When CdSn3O4 (space group I4mm, No. 107) (P = 4 GPa) is calculated with HSE06+D3, the relative volume variation is -7.563 %.

We ran DFT-PBEsol on Ga3Sn2 (space group R-3m, No. 166) and found that its volume is 22 Å³/atom.

We ran MACE-MPA-0 (machine-learned potential) on MgScAu4Zn2 (space group R-3m) (R-3m order with 50% unlike pairs) and found that its E_f is -0.5 eV per atom.

We ran DFT-PBEsol on TaRh2Al5 (space group I4/mmm) (at 6 GPa) and found that its electronic DOS in a window of about ±0.2 eV centered on the Fermi energy is 0.164 states/eV per atom, its shear modulus (VRH average) is 109.5 GPa, its isotropic Young's modulus in the Voigt–Reuss–Hill (VRH) scheme is 274.5 GPa, its elastic stiffness constant C11 is 316.6 GPa, its elastic stiffness constant C12 is 118.2 GPa and its elastic stiffness constant C13 is 131.3 GPa.

We ran HSE06+BSE on NaAlSiO4 (space group I-4, No. 82) and found that its E_B of the lowest-lying direct exciton is 1.192 eV and its n(589 nm) with excitonic effects is 1.622. In the lab, NaAlSiO4 (nephelite, P63) shows a refractive index of 1.537 (at 589 nm, single value).

When A15 Mo3Sn is calculated with SOGGA, the ν_H is 0.291, the polycrystalline P-wave velocity is 6.162 km/s, the shear sound speed (polycrystalline) is 3.347 km/s and the Debye temperature from elastic constants is 440.1 K.

When KNiO6I (space group P312) (-1.2% uniaxial strain along [0001]) is calculated with DFT-PBEsol, the volume is 14 Å³/atom.

When Hf3Nb3Pt2 (space group Pmm2, No. 25) (ε = -4.5% along [010], all other strain components zero) is calculated with rev-vdW-DF2, the electronic DOS in a window of about ±0.2 eV centered on the Fermi energy is 0.631 states/eV per atom.

We ran HSE06+D3(BJ) on HfPt2Se4Te2 (space group Cm, No. 8) and found that its calculated minimum direct band gap is 0.781 eV.

When In3GaSe4 (space group P3m1, No. 156) (-2.4% strain applied along the [11-20] axis) is calculated with r²SCAN+D3(BJ), the volume is 28 Å³/atom.

We ran r²SCAN+D3(BJ) on Ga6Se5S (space group P3m1, No. 156) and found that its compression modulus is 35 GPa.

We ran DFT-r2SCAN on Ir4Pt5 (space group I4/mmm) and found that its volume is 15 Å³/atom.

We ran HSEsol on W7Co6 (space group R-3m, No. 166) ((10-10) biaxial strain, ε = -2.4%) and found that its calculated bandgap energy is 0.0 eV.

When Sn3Sc2Se6 (space group P-31m) is calculated with MACE-MPA-0 (machine-learned potential), the compression modulus is 42 GPa.

We ran rev-vdW-DF2 on CuIrI6 (space group C2/m, No. 12) and found that its volume is 32 Å³/atom.

When Pt3TeSSe4 (space group P3m1, No. 156) is calculated with DFT-r2SCAN, the 589 nm reflectivity is 49.41 %, the index of refraction at 589 nm is 3.767, the k (589 nm) is 2.658, the index of refraction at 193 nm is 1.900 and the k (193 nm) is 1.711.